DFT results

With rev-vdW-DF2, we obtain for the elementary step N2H4* → NH2NH* + H* on NH-covered Ru(0001) with 9.8 preadsorbed NH per nm² (lateral cell area: 1.02 nm²) (remark: this method missed its lab check on clean surfaces' barriers; the layer rearranges into a higher form than its reference, and a lower one may exist) an activation energy from the adsorbed reactant of 1.11 eV, a reverse Ea relative to isolated adsorbed products of 0.67 eV, an ETS relative to the gas-phase reactant of 0.37 eV and a ΔEa,app (covered − clean), with gas-phase reference states of 1.24 eV.

Calculations on a Cl atom (bonded to Si) of intact adsorbed SiH2Cl2 on amorphous InGaZnO4 with 6.9 OH groups/nm² (adsorption density 0.86 nm⁻²) with r2SCAN ΔSCF on r2SCAN+rVV10 geometries (remark: not checked against measurements; one small patch, and a learned potential made the glass; the surface is metastable, as it has a lower form; at best metastable, as a reacted form is lower) yield a ΔBE(Cl 2p3/2) vs. Cl bonded to Si in SiH2Cl2(g) of -1.97 eV, an initial-state Cl 2p3/2 chemical shift referenced to Si-bonded Cl in the free SiH2Cl2 molecule of -0.42 eV and a Cl 2p3/2 final-state shift (screening part only) vs. Si-bonded Cl in SiH2Cl2(g) of -1.55 eV.

With GGA-PBEsol, we obtain for the step along [011] on the Al-terminated (100) surface of NiAl (nickel monoaluminide) in No. 221 (stoichiometric step of single-layer height, not reconstructed, (2 -1 1) vicinal model, terrace width = 4.0 Å, energetically preferred edge termination (PBEsol, midpoint chemical potentials), lowest edge coordination number 6 at Al) a relaxation-induced lowering of the step energy E_step per repeat unit along the edge of 158 meV, an excess broken bonds over the flat terrace per repeat unit of the step edge (bond length ≤ 2.98 Å) of 6, a periodicity L along the step direction of 4.05 Å and a step height of 2.86 Å.

Calculations on CCHCHC* dissociation into CHCHC* and C* on Mo(321) with optB88-vdW//rev-vdW-DF2 (remark: the same calculation in rev-vdW-DF2 missed its lab check) yield an activation energy from the adsorbed reactant of 0.83 eV.

With r2SCAN+rVV10, we obtain for the reaction [C4H9O3P]H* + MoCl5 → [C4H9O3P]MoCl4* + HCl at a full inhibitor layer of butylphosphonic acid (bound by BuPO3H2 + OH* → PC4H10O3* + H2O; 0.7 per nm²) on methylated a-SiO2 (SiOCH model) with 2.8 Si-CH3 and 1.4 OH per nm² (cell footprint 1.45 nm²) (remark: one patch of a glass that a learned potential made; the slab may have a lower form) a q_Bader of the reacting H atom at the transition state of 0.49 e, a q_Bader of the reacting Mo atom at the transition state of 2.18 e and a q_Bader of the reacting Cl atom at the transition state of -0.56 e.

Calculations on interstitial O next to interstitial O in monoclinic HfO2 in P21/c (charge +1, spin 1/2, about C1 symmetry, nucleus: Hf with 8 O at 2.08 to 2.26 Å, 2.21 Å from the atom with the most spin) with PBEsol on HSE06 geometries (remark: the isotropic part lacks core polarization) yield a Hf-177 isotropic HFCC of -10.8 MHz and a dipolar ¹⁷⁷Hf hyperfine coupling constant T (A∥ = a_iso + 2T) of -0.33 MHz.

Calculations on a C atom (bonded to 2 H, C and Zn; one of 2 alike) of intact adsorbed ZnEt2 on (0001)-oriented β-Si3N4 with surface concentrations of 6.0 × 10¹⁴ NH2/cm² and 6.0 × 10¹⁴ NH/cm² (adsorption density 0.67 nm⁻²) with HSE06 ΔSCF on r2SCAN+rVV10 geometries (remark: its lab check passed, but had no case like this) yield a C 1s binding energy (referenced to the vacuum level of the adsorbate-free surface, calibrated to one measured line) of 287.23 eV.

With GGA-PBEsol, we obtain for charge-compensated Al/Ce co-doped polar orthorhombic HfO2 (Pca2_1) with Al on 6.25% and Ce on 3.12% of cation sites and vacancies on 1.56% of O sites (stress-free, single Hf29Al2CeO63 special quasirandom structure, collective polarization reversal through the Pbcm intermediate with oxygen crossing the cation planes) (remark: the same calculation in r2SCAN+rVV10 missed its lab check; includes an atom's hop to another site; real films switch at far lower fields) a forward intrinsic coercive field (maximum-slope estimate from the switching path) of 16.4 MV/cm and a backward intrinsic coercive field (maximum-slope estimate from the switching path) of 16.3 MV/cm.

Calculations on the reaction HfCl3* → HfCl2* + Cl* (further dissociation; following HfCl4 → HfCl3* + Cl*; the grafted Hf is bonded to three O of the surface) on bare α-Al2O3(0001) (1.37 nm² cell) with transition-state theory on rev-vdW-DF2//r2SCAN+rVV10 (remark: not checked against measurements; a lower path may exist) yield a log10 of the rate constant in s⁻¹ from the start of the path at 100 °C of -16.9, a log10 of the rate constant in s⁻¹ from the start of the path at 200 °C of -10.7, a log10 of the rate constant in s⁻¹ from the start of the path at 300 °C of -6.6 and a log10 of the rate constant in s⁻¹ from the start of the path at 400 °C of -3.7.

With r2SCAN + SOC + Boltzmann transport with a constant mean free path, we obtain for LuNi2Al3 in No. 191 (relaxed using the r2SCAN functional) (remark: the same calculation in r2SCAN missed its lab check; the mean Hall coefficient's sign depends on the scattering that is assumed) a low-field Hall coefficient R0 for H ∥ a at T = 295 K of 0.836 ×10⁻¹⁰ m³/C, an ordinary weak-field Hall coefficient at 295 K with the field along the c axis (negative for electron-like carriers) of -9.11 ×10⁻¹⁰ m³/C and a 295 K ordinary Hall coeff. (low field, avg. over directions, − for electrons, + for holes) of -2.48 ×10⁻¹⁰ m³/C.

With r2SCAN+rVV10, we obtain for polar orthorhombic (Pca21) HfO2 with Y on 12.5% of the cation sites and F on 6.25% of the anion sites (stress-free, one quasi-random Hf28Y4O60F4 cell, uniform polarization reversal through the tetragonal structure) an average volume per cation in the transition-state structure of 33.89 Å³ and a computed band gap Eg (at the transition state) of 5.11 eV.

Calculations on the C(i)-H(i) associate in diamond cubic silicon in No. 227 (charge +1, Cs symmetry, local vibrational mode: the 3rd highest of 7, a bend or wag of H across its bond to C) with r2SCAN meta-GGA yield a harmonic vibrational frequency shift on substituting ¹³C for the defect's ¹²C of -3.6 1/cm.

Calculations on the splitting of surface-bound SiH2 into surface-bound SiH and H on the Co/Si-terminated (100) face of CoSi already carrying 12.8 adsorbed silicon atoms per square nanometer (1.17 nm² of surface per periodic cell) with harmonic transition-state theory on r2SCAN+rVV10//rev-vdW-DF2 (remark: the same calculation in rev-vdW-DF2 missed its lab check on clean surfaces' barriers; the surface itself rearranges; the slab's lower magnetic state isn't used) yield a 200 °C forward rate constant, log10(k/s⁻¹) of 1.9, a 300 °C forward rate constant, log10(k/s⁻¹) of 3.8 and a 400 °C forward rate constant, log10(k/s⁻¹) of 5.2.

Calculations on an O atom (of a hydroxyl; neighbours In at 2.20 Å (which has 5 O), In at 2.21 Å (6 O), In at 2.38 Å (6 O); H at 1.009 Å; 1.01 Å from the defect) at interstitial H (charge +1; as a hydroxyl; nearest metals In at 2.6 Å, In at 2.6 Å, In at 2.8 Å, In at 2.9 Å and In at 3.1 Å) in amorphous mixed oxide of indium, gallium and zinc in the atomic proportions 3:1:1 with HSE06 ΔSCF on r2SCAN geometries (remark: a learned potential made the glass; without the cell's charged background, about 0.2 eV higher per unit of positive charge) yield an O 1s BE shift vs. mean O BE of the defect-free film of 1.56 eV.

With ωB97X-D3(BJ), we obtain for the gas-phase silylation TS for BBr3 + SiH4 → BBr2SiH3 + HBr (singlet reaction channel) a d(H–Br) of the forming bond of 1.62 Å and a Mayer's bond order for the nascent hydrogen-bromine bond of 0.50.

With rev-vdW-DF2, we obtain for solid Zr(C5Me5)(BH4)2Cl (molecular crystal, space group P21/c, 4 formula units per primitive cell) (remark: this method missed its lab check on differences between like compounds; this functional's sublimation energies depend on the pseudopotentials) an electronic sublimation energy (no vibrational corrections) of 111.3 kJ mol⁻¹, a molar enthalpy of sublimation at T = 298 K, taken as the electronic sublimation energy minus 2RT of 106.3 kJ mol⁻¹, an E_coh (relative to isolated molecules at the in-crystal geometry) of 113.4 kJ mol⁻¹ and a conformational energy change from the in-crystal to the relaxed gas-phase geometry of -2.1 kJ mol⁻¹.

With r2SCAN+rVV10, we obtain for Ca-doped BaZrO3 perovskite (4 Ca replacing Ba per 8 f.u.) (one quasi-random cell, stress-free, space group Pm) (remark: not checked against measurements) a mean bond distance around Ba of 2.822 Å, a shortest Ba–X bond (X = any bonded atom) of 2.603 Å, a Ba-site ECoN of 9.6, a maximum displacement of barium atoms from their ideal sites of 0.12 Å, a mean bond distance around Ca of 2.495 Å and a shortest Ca–X bond (X = any bonded atom) of 2.392 Å.

Calculations on the gas-phase reaction YF3 → YF2 + F with r2SCAN-D4//PBE0-D3(BJ) (remark: not checked against measurements) yield a bond dissociation enthalpy, ΔH_298 of 643.2 kJ mol⁻¹.

With DD-PBE0 on HSE06 geometries, we obtain for Va(P) in zinc-blende indium(III) phosphide in No. 216 (charge 0, spin 1/2, about D2d symmetry, nucleus: In with 3 P at 2.57 to 2.65 Å, with the most spin, mean of 4 alike) (remark: this charge is never the stable one; a mean over unlike nuclei or directions; the isotropic part lacks core polarization) a ¹¹⁵In isotropic hyperfine constant of 913 MHz and a ¹¹⁵In dipolar hyperfine coupling T (A∥ = A_iso + 2T) of 33.4 MHz.